We ran DD-RSH-CAM on interstitial Li in HfZrO4 in P21 (an ordered alloy) (remark: the carriers may be the host's own; a lower state may be missing; this method missed its lab check on levels) and found that its 300 K emission peak width (FWHM) for capture of a VBM hole by the 0 charge state is 0.70 eV.
We ran r2SCAN+rVV10 on the etch step *Hf + *OH + HF(g) + NH3(g) → *Hf-F + H2O(g) + NH3(g) (HF turning OH into H2O, with NH3 as the proton's relay) on monoclinic HfO2(001) after amination, with 3.8 bridging NH2 and 3.8 bridging OH per nm² (1.06 nm² surface cell) (remark: not checked against measurements; other bonds change too; the barrier may be largely the molecule's release from another site; the path doesn't form the gaseous product; the surface is metastable, as it has a lower form) and found that its E_TS − E_products(ads) is 0.57 eV.
We ran DD-PBE0 on HSE06 geometries on a pair made of substitutional chlorine on the oxygen site and substitutional gallium on the aluminum site (Cl_O–Ga_Al) in alpha-aluminum(III) oxide in No. 167 (charge 0, spin 1/2, about C1 symmetry, nucleus: Cl with 3 Al at 2.13 to 2.23 Å and 1 Ga at 2.43 Å, part of the defect, 2.43 Å from the atom with the most spin) (remark: this charge is never the stable one) and found that its spin-up minus spin-down electron count in the atom's Voronoi cell is 0.046 electrons.
We ran r2SCAN+rVV10//rev-vdW-DF2 on the reaction Co(CO)3(NO)* → Co(CO)2(NO)* + CO* on Al/Co-terminated CoAl(110) precovered with 4.4 CH3 per nm² (0.91 nm² cell) (remark: the same calculation in rev-vdW-DF2 missed its lab check on clean surfaces' barriers; the saddle has no imaginary mode on a rigid slab; the layer rearranges into a higher form than its reference, and a lower one may exist; the slab's lower magnetic state isn't used; further bonds break past the saddle) and found that its transition-state level on the energy profile, with the gas-phase reactant as zero is -2.79 eV and its E_TS(covered) − E_TS(clean), both relative to the gas phase is 0.33 eV.
We ran optB86b-vdW on r2SCAN geometries on vacancy-assisted chromium migration in titanium diboride in No. 191 (substitutional on the Ti site, paired with V_Ti) (remark: the same calculation in r2SCAN missed its lab check; may not be converged with the cell's size) and found that its diffusion activation energy at constant vacancy concentration is 5.22 eV.
We ran DFT (r2SCAN) on a-Y2O3/a-SiO2 interface with a nearby oxygen vacancy (within a-SiO2, 3.0 Å beyond interface 1, first shell of 2 Si) (remark: one site in one model; one charge is only metastable; the same calculation in HSE06 missed its lab check) and found that its +1/0 trap level above the valence band edge of amorphous Y2O3 is -0.04 eV.
We ran r2SCAN+rVV10 on sphalerite-structure AlN:(Li,Ti) with 2.08 at.% Li and 4.17 at.% Ti relative to all cations (fully relaxed, single Al45Ti2LiN48 SQS) and found that its mean net Bader charge of Al is 2.49 e, its mean net Bader charge of Li is 0.87 e, its mean net Bader charge of Ti is 2.03 e and its mean net Bader charge of N is -2.44 e.
When Mo_4 on clean α-MoO3(010) (lowest-energy isomer identified, without surface reaction) is calculated with HSE06+D3(BJ)//r2SCAN+rVV10 (remark: the same calculation in r2SCAN+rVV10 missed its lab check; an atom lies within the surface; includes a change of depth between the clusters; a larger cell may hold a lower, longer shape; the program warned about an electronic state), the reaction energy for dissociation into adsorbed fragments of 2 and 2 atoms is 0.03 eV.
We ran hybrid DFT (HSE06) on oxygen interstitial near the heterointerface of an amorphous HfO2 film on amorphous Al2O3 (amorphous Al2O3 layer, 5.1 Å away from interface 2, bonded to 2 oxygen when the charge is +2 and to 3 aluminum when it is -2) (remark: one site in one model; includes a wider rearrangement of the stack; the defect moves or rebonds away from this site; not converged with the cell's size; this method missed its lab check; includes rebonding) and found that its ΔQ (0/-2) is 17.8 amu^½ Å.
When a pair made of substitutional magnesium on the silicon site and substitutional titanium on the silicon site (Mg_Si–Ti_Si) in 4H-carborundum (4H polytype, charge 0, spin 1, on the quasi-cubic site of Si and the quasi-cubic site of Si, about C1 symmetry, nucleus: Si with 4 C at 1.86 to 1.88 Å, 1.86 Å from the atom with the most spin) is calculated with hybrid DFT (HSE06) (remark: the ground state is unsure; the isotropic part lacks core polarization), the ²⁹Si A-tensor principal component of least magnitude is 12.9 MHz, the intermediate-magnitude principal value of the ²⁹Si hyperfine tensor is 13.6 MHz and the ²⁹Si principal hyperfine coupling constant of largest magnitude is 14.1 MHz.
We ran r2SCAN+rVV10 on one N2 molecule in amorphous phase of Y2O3 (single-cell bottleneck, center-to-nearest-atom distance 1.82 Å in the pristine glass, closest approach 2.18 Å between N and O, evaluated at the transition state) (remark: a learned potential made the glass; bonds of the glass change; the gas is partly an ion, which semilocal DFT favours; a lower path may be missing) and found that its net Bader charge on the molecule is -0.35 e, its guest molecule bond length is 1.129 Å, its largest shift in position of a host atom is 0.69 Å and its glass strain energy is 1.51 eV.
When the reaction Zr(CH3O)(MeCp)(CH3)* → Zr(CH3O)(MeCp)* + CH3* on Al-terminated D023-ZrAl3(110) is calculated with r2SCAN+rVV10//rev-vdW-DF2 (remark: the same calculation in rev-vdW-DF2 missed its lab check), the reaction barrier measured from the adsorbed reactant is 0.36 eV.
We ran HSE06-D3(BJ)//r2SCAN+rVV10 on the etch step *Mg + *OH + HF(g) + H2O(g) → *Mg-F + H2O(g) + H2O(g) (HF turning OH into H2O, with H2O as the proton's relay) on hydroxylated MgO (111) at a bridging-OH coverage of 13.1 per square nanometre (0.91 nm² surface cell) and found that its calculated E_gap (thin slab, incl. surface states, before reaction) is 3.84 eV, its highest occupied orbital energy of the initial slab on the absolute vacuum scale is -4.51 eV, its lowest unoccupied orbital energy of the initial slab on the absolute vacuum scale is -0.67 eV, its calculated E_g (thin slab with surface states, after the step, any gaseous product desorbed) is 3.88 eV, its E_HOMO of the reacted slab (E_vac = 0, any gas product removed) is -4.82 eV and its lowest unoccupied energy level of the slab relative to vacuum after the reaction step and removal of any gaseous product is -0.94 eV.
When chlorine interstitial in a-In2O3 is calculated with DFT (r2SCAN) (remark: a learned potential made the glass; not checked against measurements; a lower hop is often missed; one hop doesn't show how mobile it is), the standard deviation over sites of the lowest single-hop barrier for Cl migration, charge -1 is 0.63 eV.
When B on Be's site in wurtzite BeO in P63mc (net spin 0 μB at charge -1 and 1 μB at charge -2) is calculated with DD-r2SCAN (remark: it has rearranged away from the named sites; one charge is never the lowest (negative U); such values missed their lab check), the energy released on relaxing charge state -1 from the equilibrium geometry of charge state -2 to its own is 2.67 eV.
When the reaction Rh(cod)(Cp)* → Rh(Cp)* + cod* on Rh(111) precovered with 5.1 H per nm² (1.57 nm² cell, cod: 1,5-cyclooctadiene) is calculated with rev-vdW-DF2 (remark: this method missed its lab check on clean surfaces' barriers; DFT didn't follow the whole path), the reaction barrier measured from the adsorbed reactant is 1.63 eV.
We ran rev-vdW-DF2//r2SCAN+rVV10 on SiMe2(NMe2)2 adsorbed on bare In0.5Ga0.5As(110) (adsorbed as the whole molecule, 0.69 per square nanometre) (remark: the same calculation in r2SCAN+rVV10 missed its lab check; the alloy is an ordered stand-in) and found that its adsorption energy, negative when adsorption is favourable is -0.94 eV.
When a pair made of substitutional aluminum on the germanium site and substitutional aluminum on the germanium site (Al_Ge–Al_Ge) in rutile germanium(IV) oxide in No. 136 (charge 0, spin 1, about Cs symmetry, nucleus: Al with 6 O at 1.82 to 1.98 Å, part of the defect, 1.98 Å from the atom with the most spin) is calculated with DD-PBE0 on HSE06 geometries (remark: the isotropic part lacks core polarization), the isotropic ²⁷Al HFCC is -14.3 MHz and the ²⁷Al dipolar hyperfine coupling b (A_∥ = a_iso + 2b) is -0.49 MHz.
When substitutional gold (Au_C) in carbon in No. 227 (charge -2, spin 1/2, about Cs symmetry, nucleus: C with 3 C at 1.47 to 1.50 Å and 1 Au at 1.91 Å, 3.07 Å from the atom with the most spin, mean of 2 alike) is calculated with PBEsol on HSE06 geometries, the isotropic HFCC for ¹³C is 2.40 MHz, the b(¹³C) (where A∥ = a + 2b) is 7.42 MHz and the spin-up minus spin-down electron count in the atom's Voronoi cell is 0.059 electrons.
When Fe dissolved in titanium(IV) carbide in No. 225 (rich limits from the elemental reference phases or the onset of spontaneous vacancy formation, neglecting secondary compound phases) is calculated with DFT (r2SCAN) (remark: not checked against measurements), the activation energy for interstitial diffusion at equilibrium under Ti-rich conditions, referenced to the most stable site is 4.58 eV and the activation energy for interstitial diffusion at equilibrium under C-rich conditions, referenced to the most stable site is 5.38 eV.
We ran DFT (LDA) on a 3-layer stack of α-In2Se3-type Ga2Se3 (fourfold side down) in AbBcA BaAcB AbBcA stacking (sites lettered from the bottom, anions in capitals) (remark: not checked against measurements; rough, as the gap is nearly or fully closed) and found that its ΔV (electrostatic potential averaged over atomic sites, layer 2 − layer 1, counted from the bottom) is -564.3 mV and its ΔV (electrostatic potential averaged over atomic sites, layer 3 − layer 2, counted from the bottom) is -487.0 mV.
When the reaction Ga-O + HF → Ga-F + H-O of one molecule with one Ga-O bond in amorphous phase of Ga2O3 (local geometry of one bond selected for a low transition state: length 1.84 Å, Ga–O–Ga angles involving it 94° and 118°, 4 O nearest neighbours at the attacked Ga, 3 Ga at the leaving O) is calculated with r2SCAN+rVV10 (remark: a learned potential made the glass; the attacked bond doesn't fully break), the ZPE of the transition state minus that of the free gas and the empty glass is 0.00 eV.
We ran DFT (r2SCAN) on an O atom (bonded to 2 In and 2 Zn; 3.81 Å from the defect) at an O vacancy with one H 2.1 Å away (charge -1; as H on metal; the missing O was bonded to 2 In and 2 Zn; the metals nearest to the vacant site are Zn at 1.7 Å, In at 2.0 Å, Zn at 2.3 Å, In at 2.6 Å and Zn at 2.6 Å) in indium zinc oxide (amorphous, 1 In per 3 Zn) (remark: not checked against measurements; a learned potential made the glass; it may ionize in a larger cell; metals trap two of the electrons, and in HSE06 such forms are almost never as stable as charge +1; without the cell's charged background, about 0.2 eV higher per unit of positive charge; with the core hole its sign may differ) and found that its initial-state O 1s binding energy relative to the average for oxygen in the defect-free film is -0.11 eV and its initial-state O 1s core-level binding energy shift relative to the same atom in the defect-free structure is -0.02 eV.
We ran optB88-vdW//rev-vdW-DF2 on the reaction Ni(tmeda)Cl2* → NiCl2* + tmeda* on Al/Ni-terminated NiAl(110) precovered with 7.3 CH3 per nm² (1.64 nm² cell, tmeda: tetramethylethylenediamine) (remark: the same calculation in rev-vdW-DF2 missed its lab check on clean surfaces' barriers; DFT didn't follow the whole path) and found that its reaction barrier measured from the adsorbed reactant is 0.83 eV.
We ran DFT (r2SCAN) on an In atom (with a share of the trapped electrons; neighbours O at 2.15, 2.18 and 2.33 Å; nearest metal In at 3.02 Å; 4.11 Å from the defect) at an O vacancy holding one H (charge -1; as H on metal; the missing O was bonded to 1 In, 1 Ga and 2 Zn; nearest metals Ga at 1.8 Å, Zn at 2.1 Å, In at 2.4 Å, Zn at 2.7 Å and Ga at 3.2 Å) in a-In–Ga–Zn–O with cation ratio In:Ga:Zn = 3:2:1 (remark: not checked against measurements; a learned potential made the glass; it may ionize in a larger cell; metals trap two of the electrons, and in HSE06 such forms are almost never as stable as charge +1; without the cell's charged background, about 0.2 eV higher per unit of positive charge; with the core hole its sign may differ) and found that its initial-state In 1s binding energy relative to the average for indium in the defect-free film is 0.27 eV and its initial-state In 1s core-level binding energy shift relative to the same atom in the defect-free structure is 0.10 eV.
When a surface Ge atom (bonded to 3 Ge, and to N of the adsorbate; 0.4 Å below the adsorbate-free surface's top heavy atom) beside the adsorbed product of the step ZrCp(NMe2)3 → Zr(C5H5)(NMe2)2* + NMe2* on clean Ge(100)-p(2×2) surface with asymmetric dimers (surface coverage 0.78 nm⁻²) is calculated with r2SCAN on r2SCAN+rVV10 geometries (remark: the product may have lower forms), the Bader charge on Ge in the ground state is 0.50 e and the Ge Bader charge (core-hole state, incl. hole charge) is 0.28 e.
When a C atom (bonded to O and 2 C; one of 2 alike) of intact adsorbed Ru(acac)3 on pristine molybdenum (110) substrate (surface coverage 0.65 nm⁻²) is calculated with r2SCAN ΔSCF on r2SCAN+rVV10 geometries (remark: its lab check passed, but had no case like this; partly dissociated, with a bond stretched by over 18%; at best metastable, as a reacted form is lower; a charge-transfer final state, so the main line may lie higher), the C 1s core-level binding energy relative to E_F (calibrated against one experimental peak) is 286.00 eV.
We ran TASK on substitutional Ga on the Si site near the interface of Si3N4 on the polar faces of Al0.25Ga0.75N (interface 1, a-Si3N4 on the metal face of Al0.25Ga0.75N(0001), 5.6 Å into the Si3N4, site coordinated by 4 N) (remark: one site in one model; the same calculation in HSE06 missed its lab check) and found that its defect transition level (0/-1) above E_V of Al0.25Ga0.75N is 1.11 eV.
When an O atom (of a hydroxyl; neighbours Zn at 1.91 Å (which has 3 O), Zn at 1.95 Å (4 O); H at 0.968 Å; 0.97 Å from the defect) at interstitial H (charge +1; as a hydroxyl; nearest metals Zn at 2.5 Å, Zn at 2.6 Å, Ga at 3.3 Å, Zn at 3.4 Å and In at 3.4 Å) in InGaZnO4 (amorphous, low density, 5.24 g/cm³) is calculated with r2SCAN with a full core hole (remark: such values missed their lab check; a learned potential made the glass; includes a lasting rearrangement of the glass), the O K-edge XANES onset shift (same atom, with defect minus without) is 2.11 eV and the O K-edge XAS centroid shift vs. the same atom in the defect-free structure is 1.00 eV.
When tin on the gallium site with added fluorine near the interface of a-HfO2 on a-InGaZnO4 (depth in a-InGaZnO4 = 2.9 Å, relative to interface 1) is calculated with HISS (remark: one site in one model; its depth differs with its charge; not checked against measurements), the passivation reaction energy referenced to F2 molecules, with the Fermi level at mid-gap of amorphous InGaZnO4 (negative = exothermic) is -2.18 eV and the DFT reaction energy of HF passivation with 1/2 H2 by-product, E_F at mid-gap in amorphous InGaZnO4 (negative values exothermic) is 0.86 eV.
We ran HSE06 on r2SCAN+rVV10 geometries on 1L CdCl2 on 1L ZrSe2 with parallel alignment and AbC-AbC stacking order (stacking sequence read from the bottom up, capital letters denote anions, lattice-matched by strain) (remark: not checked against measurements) and found that its E_VBM(Γ) − E_vac (top side) is -6.159 eV, its proportion of the valence-band-edge state localised in layer 1 from the bottom is 100 %, its proportion of the valence-band-edge state localised in layer 2 from the bottom is 0.00 %, its conduction band edge at M with respect to the vacuum level above the slab is -4.940 eV, its layer 1 contribution to the CBM (layers counted from the bottom) is 100 % and its layer 2 contribution to the CBM (layers counted from the bottom) is 0.00 %.
When the reaction Ti(N(CH3)2)2Cl2* → Ti(N(CH3)2)2Cl* + Cl* on Si-terminated C54-TiSi2(111) precovered with 8.8 Si per nm² (surface cell area 1.36 nm²) is calculated with optB88-vdW//rev-vdW-DF2 (remark: the same calculation in rev-vdW-DF2 missed its lab check on clean surfaces' barriers; DFT didn't follow the whole path), the reaction barrier measured from the adsorbed reactant is 0.50 eV and the transition-state level on the energy profile, with the gas-phase reactant as zero is -0.46 eV.